* CaNbB4 [P6/mmm]: r²SCAN atomic volume 10.4 Å³/atom